Calculated properties

compound; method; minimum As-H distance from the central atom to a ligand [Å]; longest center-to-ligand As-H distance [Å]; d_As-N (central atom-ligand bond) [Å]; IAO atomic charge at the As centre [e]; central-atom As charge from Bader charge analysis [e]
gaseous AsH2(NEtMe); PBE0-D3(BJ); 1.522; 1.540; 1.847; 0.35; 1.05